First-principles data

formula	space group	system	method	result
tetragonal yttrium silver oxide Y2AgO2	I4/mmm, no. 139	-	r2SCAN+D3(BJ)	volume 17.9 Å³/atom
InAl4P3As2	Imm2	-	GGA-PBEsol	static relative permittivity 11.5
MgGe2I6	C2/m	-	HISS	calculated smallest direct gap 3.262 eV
monoclinic BBiO4Sr	C2/m, no. 12	-	r2SCAN+D3(BJ)-ATM	volume 14.0 Å³/atom
rhombohedral B2Ga3NP4	R3m, no. 160	-	HSE06 hybrid DFT	volume 14.9 Å³/atom
Zr2TaNbGe2	Immm	-	HISS	electronic DOS in a window of about ±0.2 eV centered on the Fermi energy 0.322 states/eV per atom; Voigt–Reuss–Hill shear modulus 85.44 GPa; VRH Young's modulus 219.2 GPa; Poisson's ratio νH in the Hill approximation 0.283; longitudinal wave speed cL in a polycrystal 5.586 km s⁻¹; isotropic aggregate VS 3.074 km s⁻¹
MgCdZn3S5	R3m	+2% uniaxial strain along [1-100]	GGA-PBEsol	static relative permittivity 8.9
tetragonal C3Si2Ti	I-4m2, no. 119	uniaxial strain ε = -0.75% along [001]	PBEsol+DMFT	largest persistent d-electron local moment in the paramagnet 0.024 μB; maximum instantaneous local moment of a d shell 1.441 μB